Simulation summary

r2SCAN+rVV10 predicts that the reaction O-H* + Ru(acac)2(CO)2 → O-Ru(acac)(CO)2* + Hacac (Ru(acac)2(CO)2 = bis(acetylacetonato)dicarbonylruthenium) on amorphous MoO₃ with 4.1 × 10¹⁴ OH/cm² (model of Mo native oxide) (in-plane cell area 1.46 nm²) (remark: this method missed its lab check on barriers; from a constrained structure, not a true saddle; one patch of a glass that a learned potential made) has an activation energy from the adsorbed state of 0.79 eV and a transition-state energy referenced to the reactants at infinite separation of -0.46 eV.
ωB97M-V//r2SCAN+rVV10 predicts that HfCl4 adsorbed on bare In0.5Ga0.5As(110) (coverage 0.69 per nm², intact) (remark: the same calculation in r2SCAN+rVV10 missed its lab check; the alloy is an ordered stand-in) has an adsorption energy (negative if bound) of -1.36 eV.
transition-state theory on optB88-vdW//r2SCAN+rVV10 gives the reaction O-H* + Ru(tmm)(CO)3 → O-Ru(CO)3(tmm·H)* (Ru(tmm)(CO)3 = tricarbonyl(trimethylenemethane)ruthenium) at a full inhibitor layer of ethanol (bound by EtOH + OH* → C2H5O* + H2O; 4.7 per nm²), less one molecule per cell, on amorphous Ta2O5 with 4.7 OH per nm² (1.27 nm² cell, gas at 10 Pa) (remark: not checked against measurements; one patch of a glass that a learned potential made; the product can fall back, so it assumes a further step that takes 1 s; the slab has a lower form; with estimated vibrations) a lg(r_net / s⁻¹) per site, competing pathways excluded, T = 150 °C of -6.5, a lg(r_net / s⁻¹) per site, competing pathways excluded, T = 250 °C of -6.1 and a lg(r_net / s⁻¹) per site, competing pathways excluded, T = 350 °C of -7.3.
ωB97M-V//ωB97X-D3(BJ) predicts that the gas-phase ligand exchange Ir(CH2CHCHCH2)Cp + AlH3 → IrH(CH2CHCHCH2) + AlH2Cp (remark: not checked against measurements) has a molar reaction enthalpy Δ_rH at T = 298 K of 164.3 kJ/mol, a free enthalpy of reaction Δ_rG at 100 °C and 1 bar of 145.0 kJ/mol, a free enthalpy of reaction Δ_rG at 200 °C and 1 bar of 139.8 kJ/mol, a free enthalpy of reaction Δ_rG at 300 °C and 1 bar of 134.5 kJ/mol and a free enthalpy of reaction Δ_rG at 400 °C and 1 bar of 129.3 kJ/mol.